Calculated properties

| Compound | Space group | System | Theory | Remark | Result |
|---|---|---|---|---|---|
| pristine anatase TiO₂(101) | - | ordered monolayer of the phosphonic acid C11H26NO3P (R-PO(OH)2 → RPO3H* + H*, R = 11-aminoundecyl, H* on a surface anion) | rev-vdW-DF2 | not checked against measurements; a small difference, which magnifies errors; at one density or more, protons moved, so the layer isn't quite the equation's product | reaction energy per added molecule (on going from 3.45 to 5.17 per nm², negative if favourable) -2.4 eV |
| subsurface interstitial H under the Si-terminated hexagonal MoSi2(10-11) surface | - | 1.4 H atoms/nm², most stable site up to 2.15 Å deep | rev-vdW-DF2 | - | vibrational frequency of H in the fixed host (lowest of three modes) 430 cm⁻¹; vibrational frequency of H in the fixed host (middle of three modes) 707 cm⁻¹; vibrational frequency of H in the fixed host (highest of three modes) 820 cm⁻¹ |
| ordered Hf₀.₅Zr₀.₅O₂ | Pc, monoclinic | N-N pair (N_{O}–N_{O}), polar orthorhombic phase, Hf and Zr in alternate (001) planes, charge +1, spin 1/2, on the O site with 1 Hf and 2 Zr at a mean 2.11 Å and the O site with 1 Hf and 2 Zr at a mean 2.11 Å, about C1 symmetry, nucleus: Zr with 6 O at 2.11 to 2.34 Å and 1 N at 2.19 Å, 3.03 Å from the atom with the most spin | HSE | the isotropic part is numerically unsure by about 3 MHz; the isotropic part lacks core polarization | isotropic ⁹¹Zr hyperfine coupling a -56.6 MHz |
| amorphous Ti48Si12N40 | - | melt-quenched, atoms at rest | r2SCAN + Kubo-Greenwood on PBEsol geometries | this method missed its lab check on glasses; quenched so fast that a real film may be bonded otherwise; a learned potential made the glass | residual resistivity 259 μΩ cm |
| hexagonal gallium(III) nitride | - | B-Mn pair (B_{Ga}–Mn_{Ga}), charge -1, C1 symmetry, local vibrational mode: the highest of 7, mainly a stretch of N-B | r²SCAN | - | isotope shift of the harmonic wavenumber (¹⁰B in place of ¹¹B at the defect's B) 21.6 cm-1; isotope shift of the harmonic wavenumber (¹⁵N in place of ¹⁴N at an N 1.58 Å from the defect's B) -4.7 cm-1 |
| P-for-Mo substitution at the coincidence interface of Ti(0001) on tetragonal MoSi₂(110) | - | one solute per 0.71 nm² of interface, lattice-matched at 4:9 surface cells with a 0.1° twist, mismatch strain of 2.8% and 2.5% taken up by Ti | r²SCAN | not checked against measurements; an idealized interface, with no sites tried inside the Ti; the conductor would break within itself first | free-surface segregation energy from a substitutional site in bulk MoSi2 (negative if bound) (solute on the MoSi2 fracture surface) -4.43 eV |
| C transport along the (11-24)/[1-100] symmetric tilt grain boundary in hexagonal close-packed Ru | - | - | RPBE | the same calculation in r2SCAN missed its lab check | energy of the substitutional C above the most stable state of C there 1.12 eV; energy of the interstitial C above the most stable state of C there 0.00 eV |
| zincblende gallium(III) arsenide | F-43m, cubic | Be-vacancy pair (Be_{Ga}–V_{Ga}), Cs geometry, charge q = -1 | r²SCAN | the ground state's spin is unsure | mean distance from Be to 4 As neighbours (for the defect's Be, 64-site cell, one k-point) 2.289 Å; net spin moment 3 μB |
| hydroxylated wurtzite ZnO(0001), with 5.6 bridging OH per nm² | - | surface O atom (bonded to H and Zn, and to Si of the adsorbate; donating an H bond to O; 0.6 Å above the adsorbate-free surface's top heavy atom) beside intact adsorbed SiHCl3, coverage 0.92 per nm² | PBEsol ΔSCF on r2SCAN+rVV10 geometries | its lab check passed, but had no case like this; the slab has an unscreened polarization field; the slab's own field lowers the top's lines by roughly 0.2 eV against the substrate's; at best metastable, as a reacted form is lower; a bond of the surface opens | core-level O 1s binding energy (from the vacuum level of the adsorbate-free surface, calibrated to one measured line) 535.16 eV; core-level O 1s binding-energy shift (relative to the substrate's own line) 1.64 eV |
| Hf on Ru's site in amorphous Ru70Ta30 | - | mean over sites | RPBE on r2SCAN geometries | the same calculation in r2SCAN missed its lab check; a learned potential made the glass; some hops differ from the host atom's; only 2 sites gave a value; sites were chosen for an easy hop of the host's atom | activation energy of the vacancy hop relative to Ru's own (barrier difference less binding) -1.18 eV |
| surface reaction (CH₃)₃CNH₂* → CH₃C(CH₂)(CH₃)NH₂* + H* over Mo(110) in the presence of 2.3 adsorbed acac groups per nm² | - | 1.75 nm² cell, acac: acetylacetonate | optB88-vdW//rev-vdW-DF2 | the same calculation in rev-vdW-DF2 missed its lab check on clean surfaces' barriers; the layer has a lower arrangement that the search missed; the clean surface's cell may differ in width | energy of the transition state less that on the clean surface, both relative to the gas 0.53 eV |
| Nb in place of one Cu atom in the top plane of the Cu(111) surface | - | - | rev-vdW-DF2 | this method missed its lab check on pure metals | substitution energy (Nb taken from solid Nb, Cu returned to solid Cu) 1.54 eV; segregation energy (from the like site 4.1 Å deep, negative if this site is favored) 0.31 eV |